Computed values

At the HSE06 on r2SCAN geometries level, substitutional Ni on the Si site at the 90° Shockley partial dislocation in Si (Fd-3m) (Burgers vector 1/6⟨112⟩, line along ⟨110⟩, glide plane (111), core structure: glide set, with the double-period reconstruction, one defect per 15.4 Å of line) (remark: the same calculation in r2SCAN missed its lab check) shows a defect–dislocation binding energy at EF = EV + 0.09 eV, positive for attraction of 1.27 eV and a defect–dislocation binding energy at EF = EV + 0.97 eV, positive for attraction of 1.30 eV.
At the r2SCAN meta-GGA level, a F-on-C substitution in 4H-SiC (lowest-energy configuration for each charge state) (remark: not checked against measurements) shows a (+1/0) charge transition level above the VBM of 2.41 eV, a pressure coefficient of the (+1/0) transition level relative to the valence band maximum of 10 meV/GPa and a ∂(E_CBM − ε(+1/0))/∂P of -8 meV/GPa.
At the r2SCAN meta-GGA level, the (110) antiphase boundary in InP (F-43m) (periodic faults 29 Å apart, at +2% equibiaxial in-plane strain, after lateral sliding from ideal registry) (remark: not checked against measurements; a shift away from the gap comes only from the repetition) shows a computed band gap reduction of 0.305 eV, a ΔEv relative to the perfect crystal of 0.325 eV and a conduction band offset relative to the perfect crystal (positive upward) of 0.020 eV.
At the RPBE//rev-vdW-DF2 level, the splitting of AlH(CH₃)₂* into AlH(CH₃)* and CH₃* on the aluminum-terminated (001) face of theta-CuAl₂ already bearing 2.2 acetylacetonate groups per square nanometer (1.83 nm² cell, acac: acetylacetonate) (remark: this method puts whole depositions too far uphill; the surface itself rearranges; the layer rearranges into a lower form than its reference; the layer rearranges into a higher form than its reference, and a lower one may exist; the layer has a lower arrangement that the search missed) shows a reaction energy E_rxn, non-interacting separate adsorbates of 0.36 eV.